First-principles data

crystal; space group; functional; remark; total energy with respect to the C2/m structure [meV per atom]
C; Fd-3m; PBEsol; -; -216.8
SrP; Fm-3m; PET-OMAD-S (machine-learned potential); -; 263.4
SbSe2; P63/mmc; PET-MAD-S 1.6 (machine-learned potential); doubtful: it includes the strain energy of another functional's geometry; 263.9
β-O; R-3m; CHGNet 0.3.0+D3(BJ) (machine-learned potential); doubtful: it relaxed to a cell whose proportions differ from the given one's by over 8%; -0.47
Ti5Ir; Cmmm; LDA (VWN); doubtful: it includes the strain energy of another functional's geometry; -6.24
zinc-blende InSb; -; r2SCAN; -; -378.1
SiS2; Pa-3; HSE06+D3(BJ); doubtful: it includes the strain energy of another functional's geometry; 275.3
Cu2Te; P4/nmm; HSE06+D3(BJ); doubtful: it includes the strain energy of another functional's geometry; -17.90